| crystal | symmetry | case | method | surface energy [J/m^2] |
|---|---|---|---|---|
| LaMg2Ni9 | R-3m | (01-12) surface | DFT (r2SCAN) | 1.82 |